First-principles data

crystal & symmetry & system & functional & remark & result \\
\hline
bare Mo(110) & - & Ti atom (in I3Ti; bonded to 3 I, and to 4 Mo of the surface) of reacted TiI4 (split into I3Ti (on Mo) and I (on Mo)), coverage 0.89 per nm² & r2SCAN ΔSCF on r2SCAN+rVV10 geometries & not checked against measurements; other products may be lower; less sure for a transition metal in a compound & core-level Ti 2p3/2 binding-energy shift (relative to Ti bonded to 4 I in gaseous titanium tetraiodide, after adding the adsorbate-free surface's work function) -4.82 eV; initial-state part of the Ti 2p3/2 shift (relative to Ti bonded to 4 I in gaseous titanium tetraiodide, after adding the adsorbate-free surface's work function) -2.12 eV; final-state (screening) part of the Ti 2p3/2 shift (relative to Ti bonded to 4 I in gaseous titanium tetraiodide, after adding the adsorbate-free surface's work function) -2.70 eV \\
VN(001)/w-Al$_{0.67}$Sc$_{0.33}$N(0001)/VN(001) heterostructure under short-circuit boundary conditions & - & ferroelectric: 8 cation layers, single domain, ordering: zigzag minority-cation chains, electrodes: rock-salt VN strained to the ferroelectric, interfaces: abrupt & PBEsol on r2SCAN+rVV10 geometries & not checked against measurements; sensitive to spin & out-of-plane electric field in the film (negative when opposite to the polarization) -3.8 MV/cm \\
F diffusion along the coincidence interface of Cu(111) with N-terminated WC-type TaN(0001) & - & 4:3 supercell match, relative rotation 30°, with the strain (-0.6% and -0.6%) applied to TaN & RPBE & the same calculation in r2SCAN missed its lab check; an idealized interface; some host atoms leave their sites in the lowest form & activation energy in the easiest direction minus the bulk value -0.33 eV; activation energy in the easiest direction minus the bulk value, plus the segregation energy -1.01 eV \\
diffusion of the N vacancy along the Σ11 (113)[1-10] symmetric tilt grain boundary in rock-salt TiN & - & - & GGA-PBEsol & not checked against measurements & diffusion barrier along [1$\bar{1}$0] 0.77 eV; diffusion barrier along [33$\bar{2}$] 2.39 eV; lowest-direction migration energy relative to bulk -2.94 eV; migration barrier in the easiest direction minus the bulk's, plus the segregation energy -2.87 eV \\
Bi2Te3 & R-3m & cleavage on the (0001) plane, tetradymite structure, cut between atomic planes 2.97 Å apart, with Te outermost on both sides & r2SCAN+rVV10 & - & rigid decohesion energy at an opening of 0.15 Å 0.004 J m⁻²; rigid decohesion energy at an opening of 0.3 Å 0.013 J m⁻²; rigid decohesion energy at an opening of 0.45 Å 0.026 J m⁻²; rigid decohesion energy at an opening of 0.6 Å 0.043 J m⁻²; rigid decohesion energy at an opening of 0.8 Å 0.066 J m⁻²; rigid decohesion energy at an opening of 0.88 Å 0.076 J m⁻² \\
amorphous In-Ga-Zn oxide (In:Ga:Zn = 1:1:4) & - & O atom (neighbours Zn at 1.97 Å (which has 3 O), Ga at 1.97 Å (5 O), Zn at 2.03 Å (4 O), In at 2.19 Å (6 O); 2.66 Å from the defect) at an O vacancy with one H 3.4 Å away (charge -1; as H on metal; the missing O was bonded to 1 Ga and 2 Zn; the metals nearest to the vacant site are Zn at 1.6 Å, Zn at 1.7 Å, Zn at 2.1 Å, Zn at 2.2 Å and Zn at 3.3 Å) & HSE06 ΔSCF on r2SCAN geometries & not checked against measurements; a learned potential made the glass; it may ionize in a larger cell; metals trap two of the electrons, and in HSE06 such forms are almost never as stable as charge +1; includes a lasting rearrangement of the glass; without the cell's charged background, about 0.2 eV higher per unit of positive charge & O 1s chemical shift in binding energy, referenced to the average of all O sites in the defect-free film -0.23 eV \\
amorphous In-Ga oxide (In:Ga = 1:1) & - & O atom (bonded to 2 In and 1 Ga; 2.93 Å from the defect) at interstitial H (charge -1; as H on metal; nearest metals Ga at 1.7 Å, In at 1.8 Å, Ga at 2.7 Å, In at 3.1 Å and Ga at 3.3 Å) & HSE06 on r2SCAN geometries & such values missed their lab check; a learned potential made the glass; usually not the lowest form at this charge; includes a lasting rearrangement of the glass & ¹⁷O quadrupole coupling C_Q (eQV_zz/h) 6.18 MHz \\
interstitial H in amorphous In-Y oxide (In:Y = 5:1) & - & mean over sites & DD-PBE0 & a learned potential made the glass; leaves out levels buried in the valence band, so may be too shallow & filled Kohn-Sham defect level of H relative to the conduction band minimum (CBM) in the -1 charge state -2.59 eV \\
aqueous-phase scission of the tantalum–oxygen bond in TaO(OH)$_2$-OTaO(OH)$_2$ (a molecular model for Ta$_2$O$_5$) by H$_3$PO$_4$ & - & 1 M etchant, 6 more waters treated explicitly, bond from the metal to the incoming group forms first & PBE0-D3(BJ)/SMD//B3LYP-D4 & this method missed its lab check; the change with temperature is unreliable; the metal has fewer neighbors than in many solids, so may react far more easily than its film; the metal may hold too few waters; ωB97M-V's barriers on metals are below measured ones; forms with a further bridge, which can be much lower, were left out & log10(k$_{Eyring}$/s⁻¹) per bond at 80 °C with 1 mol/L etchant 2.8; log10(k$_{Eyring}$/s⁻¹) per bond at 160 °C with 1 mol/L etchant 4.6 \\
a Si vacancy near the interface of SiO2 on the polar faces of 4H-SiC (model 3) & - & 3.2 Å into the 4H-SiC from interface 1, the Si face, (0001), of 4H-SiC against SiO2, at a site bonded to 4 C & r²SCAN & one site in one model; the defect moves or rebonds away from this site; the same calculation in HSE06 missed its lab check & +2/+1 CTL referenced to the 4H-SiC VBM 0.75 eV \\
amorphous InGaZnO$_4$ with a surface OH density of 6.9 nm⁻² & - & band of the Ga-O stretch of OH bonded to Ga and W (mixed with the antisymmetric W-F stretch of F bonded to W; Ga-F stretch of F bonded to Ga and W; one mode per cell) at the reacting site before the step O-WF5* + H2O → O-WF4(OH)* + HF (earlier: WF6 binds at O-H and loses F as HF), cell area 1.2 nm² & r2SCAN+rVV10 & one small patch, and a learned potential made the glass & average length of the stretching bonds 1.967 angstrom; Cartesian harmonic force constant k coupling the two atoms along their bond 6.4 eV/Å²; band composition (share of the assigned motion) 39 % \\
HfZrO$_4$ & P$\bar{1}$ & $\mathrm{Ta_{i}}$, chemically ordered alloy & r2SCAN with HSE06 band edges & a lower state may be missing & minimum stable charge state -1 e \\
A-La$_2$O$_3$ & - & $\mathrm{Bi_{La}}$, total magnetic moment 0 μB for q = 0 and 1 μB for q = -1, metastable configuration at q = 0 & HISS & one charge is never the lowest (negative U); from an extrapolated curve; such values missed their lab check & structural relaxation energy of the q = -1 state from the atomic positions of the q = 0 state 1.72 eV; electron–phonon coupling strength (Huang–Rhys factor) in charge state -1, from the geometry of charge state 0 67 \\
HCHO on Ru(0001) with 11.8 preadsorbed F atoms per nm² & - & surface cell area 1.02 nm² & rev-vdW-DF2 & this method missed its lab check on clean surfaces & binding energy to the surface (negative if bound) -1.19 eV; change in adsorbate binding energy from the clean surface (positive = weakened, negative = strengthened) 0.20 eV \\
wurtzite GaN & - & $\mathrm{Nb_{Ga}}$, charge 0, spin 1, about C3v symmetry, nucleus: Ga with 4 N at 1.93 to 1.95 Å, 3.24 Å from the atom with the most spin, mean of 6 alike & HSE & - & ⁶⁹Ga quadrupole coupling constant -4.21 MHz; quadrupole asymmetry parameter 0.67; spin-up minus spin-down electron count in the atom's Voronoi cell 0.012 electrons; PAW-sphere s spin population of the atom 0.005 electrons; p-projected spin magnetization within the atom's PAW sphere 0.006 electrons; atomic d spin population ρ$_d$ (PAW sphere) 0.001 electrons \\
amorphous In-Ga-Zn-O (In:Ga:Zn = 2:1:3) & - & O atom (bonded to 4 Zn; 3.70 Å from the defect) at interstitial H (charge -1; as a hydroxyl; nearest metals Zn at 2.3 Å, Zn at 2.4 Å, Zn at 2.5 Å, Zn at 2.6 Å and In at 2.8 Å) & r²SCAN & such values missed their lab check; a learned potential made the glass; metals trap two of the electrons, and in HSE06 such forms are almost never as stable as charge +1; includes a lasting rearrangement of the glass & ¹⁷O quadrupole coupling C_Q (eQV_zz/h) 2.33 MHz; η (EFG) 0.60 \\